Computed values

| Crystal | System | Functional | Shortest Ru-Al bond distance [Å] | Largest bond length d(Ru–Al) [Å] | Lower end of the Ru–Ru bond-length range [Å] | Longest Ru–Ru bond length [Å] | Ruthenium–nitrogen bond distance to the adsorbate [Å] |
|---|---|---|---|---|---|---|---|
| bare RuAl(110) surface | surface Ru atom (bonded to 6 Al and 4 Ru, and to N of the adsorbate; 0.2 Å above the adsorbate-free surface's top heavy atom) beside intact adsorbed N2, θ = 1.00 nm⁻² | r2SCAN+rVV10 | 2.58 | 2.69 | 3.02 | 3.08 | 1.97 |